Simulation summary

a 4-atom In nanocluster on the (101) face of α-cristobalite SiO2 carrying 2.4 Me3SiO groups/nm² and 2.4 OH groups/nm² (unreacted adsorbed state) was studied in DFT-PBEsol (remark: the same calculation in r2SCAN+rVV10 missed its lab check; may include a change of the surface itself; an atom lies within the surface; the flat form isn't level), where its energy of the non-flat (heaped or upright) geometry referenced to the flat-lying geometry equals 0.00 eV. Within r2SCAN+rVV10, 4-atom In cluster on the clean buckled-dimer Si(100)-p(2×2) surface (unreacted adsorbed state) (remark: this method missed its lab check; the flat form isn't level) is found to have an energy of the non-flat (heaped or upright) geometry referenced to the flat-lying geometry of 1.73 eV. a 3-atom Pt cluster on hydroxylated monoclinic HfO2(-111), with 2.3 terminal OH and 2.3 bridging OH per nm² (unreacted with the surface) was studied in r2SCAN+rVV10 (remark: this method missed its lab check), where its energy of the non-flat (heaped or upright) geometry referenced to the flat-lying geometry equals -0.16 eV. a 4-atom Pd cluster on monolayer MoSe2 (unreacted with the surface) was studied in DFT-PBEsol (remark: the same calculation in r2SCAN+rVV10 missed its lab check), where its energy of the non-flat (heaped or upright) geometry referenced to the flat-lying geometry equals -0.10 eV. Within HSE06+D3(BJ)//r2SCAN+rVV10, Sb6 adsorbed on clean wurtzite ZnO(10-10) (unreacted adsorbed state) (remark: the same calculation in r2SCAN+rVV10 missed its lab check; a larger cell may hold a lower, longer shape; the flat form isn't level) is found to have an energy of the non-flat (heaped or upright) geometry referenced to the flat-lying geometry of 0.01 eV. Within rev-vdW-DF2, a supported Mg_3 cluster on 1L PtSe2 (1T polytype) (unreacted adsorbed state) (remark: the same calculation in r2SCAN+rVV10 missed its lab check; rests on an intact structure that is metastable against reacting with the surface) is found to have an energy of the non-flat (heaped or upright) geometry referenced to the flat-lying geometry of 0.19 eV. a 3-atom Pt cluster on W(110), with half a layer of O in threefold hollows (2×1) (unreacted with the surface) was studied in r2SCAN+rVV10 (remark: this method missed its lab check; rests on an intact structure that is metastable against reacting with the surface), where its energy of the non-flat (heaped or upright) geometry referenced to the flat-lying geometry equals 2.11 eV. adsorbed Zn cluster of size n = 6 on Ag(111) (unreacted adsorbed state) was studied in DFT-PBEsol (remark: the same calculation in r2SCAN+rVV10 missed its lab check), where its energy of the non-flat (heaped or upright) geometry referenced to the flat-lying geometry equals 0.07 eV. Within r2SCAN+rVV10, Sb4 cluster adsorbed on clean RuAl(110) (unreacted adsorbed state) (remark: this method missed its lab check; the program warned about an electronic state; the slab's magnetism may be an artefact) is found to have an energy of the non-flat (heaped or upright) geometry referenced to the flat-lying geometry of 2.56 eV. Zn_5/TiO2(110) (rutile, clean surface) (unreacted adsorbed state) was studied in DFT-PBEsol (remark: the same calculation in r2SCAN+rVV10 missed its lab check; depends on the slab's thickness; the flat form isn't level), where its energy of the non-flat (heaped or upright) geometry referenced to the flat-lying geometry equals -0.06 eV. Within rev-vdW-DF2, Co6 cluster adsorbed on monolayer MoTe2 (unreacted adsorbed state) (remark: the same calculation in r2SCAN+rVV10 missed its lab check; an atom lies within the surface; a larger cell may hold a lower, longer shape; rests on an intact structure that is metastable against reacting with the surface; the flat form isn't level) is found to have an energy of the non-flat (heaped or upright) geometry referenced to the flat-lying geometry of -1.03 eV. adsorbed Mn cluster of size n = 4 on Pt(111) (unreacted adsorbed state) was studied in RPBE (remark: the same calculation in r2SCAN+rVV10 missed its lab check), where its energy of the non-flat (heaped or upright) geometry referenced to the flat-lying geometry equals 1.75 eV.